Calculated properties

compound & case & theory & remark & reverse barrier [eV] \\
\hline
chlorine-passivated Si(100)-2×1 surface with one chlorine atom on each dimer atom & etch step (*Si)2(*SiCl)SiCl + ClF(g) → (*Si)2SiClF + *SiCl2 (ClF breaking the Si-Si dimer bond), lateral cell size: 1.18 nm² & HSE06-D3(BJ)//r2SCAN+rVV10 & r2SCAN+rVV10 missed its lab check on barriers; a lower path may exist; for an etchant aimed at that atom, though a free one may go elsewhere; the molecule's second half may instead land elsewhere or escape & 4.07 \\